Computed values

Formula; Case; Functional; Remark; Result
methylated a-SiO2 slab modeling SiOCH, bearing 2.8 Si-CH3 groups and 1.4 OH groups per nm²; "reaction O-[C3H9Si]* + SiH(NMe2)3 → O-SiH(NMe2)2* + [C3H9Si]NMe2 (SiH(NMe2)3 = tris(dimethylamino)silane) at a full inhibitor layer of (dimethylamino)trimethylsilane (bound by SiMe3(NMe2) + H* → SiC3H9* + C2H7N; 0.7 per nm²), 1.45 nm² supercell, gas pressure 10 Pa"; transition-state theory on rev-vdW-DF2//r2SCAN+rVV10; "not checked against measurements; from a constrained structure, not a true saddle; one patch of a glass that a learned potential made; the slab may have a lower form; with estimated vibrations"; "Arrhenius activation energy of the reaction from the adsorbed state at 250 °C 1.97 eV; common logarithm of the forward reaction rate coefficient (per second, from the adsorbed state) at 250 °C -7.9; log10 of the backward rate constant (s⁻¹) at 250 °C -2.5; log10 of the reaction probability at 250 °C -20.6"
amorphous HfO2 with 6.7 OH per nm²; "reaction O-H* + Hf(NMe2)4 → O-Hf(NMe2)3* + HNMe2 (Hf(NMe2)4 = tetrakis(dimethylamido)hafnium) at a full inhibitor layer of pyrrole (bound by pyrrole + OH* → C4H4N* + H2O; 3.3 per nm²), less one molecule per cell,, 1.19 nm² cell"; rev-vdW-DF2//r2SCAN+rVV10; "not checked against measurements; one patch of a glass that a learned potential made; the top may be a constrained point on the way into the layer"; "TS energy relative to separated reactants -0.66 eV; transition-state energy relative to the adsorbed state 0.25 eV"
bare TiN(100); "reaction [C8H17S]* + MoO2Cl2 → Cl* + [C8H17S]MoO2Cl* at a full inhibitor layer of 1-octanethiol (bound by OctSH → C8H17S* + ½ H2; 5.6 per nm²), less one molecule per cell,, 1.78 nm² cell"; r2SCAN+rVV10; "not checked against measurements; in the adsorbed product the ligand only bridges to the surface; other bonds change too; the reference layer relaxed to a lower form"; reaction energy before product desorption, relative to the separated reactants -2.72 eV
bare W(110) slab; "MoO2Br2 adsorbed on a full inhibitor layer of (dimethylamino)trimethylsilane (bound by SiMe3(NMe2) → SiC5H14N* + ½ H2; 2.0 per nm²), 1.48 nm² supercell"; r2SCAN+rVV10; -; "closest Mo···W contact, Mo of the molecule to W of the surface 2.53 Å; vertical distance of the precursor's Mo above the undisturbed layer's highest heavy atom -2.9 Å; adsorbate net charge from Bader analysis -2.58 e"
bare Ru(0001); "reaction C6H18NSi2* + H2 → SiMe3(NHSiMe3) + H* at a full inhibitor layer of hexamethyldisilazane (bound by SiMe3(NHSiMe3) → Si2C6H18N* + ½ H2; 1.9 per nm²), 1.57 nm² cell, gas at 10 Pa"; transition-state theory on r2SCAN+rVV10; this method missed its lab check on layers' densities and losses; "E_a for desorption of the gaseous product (Arrhenius, 250 °C) 1.03 eV; log10(A_des / s⁻¹) for the gaseous product at 250 °C 17.5; log10[k_des(product) (s⁻¹)] at 250 °C 7.6"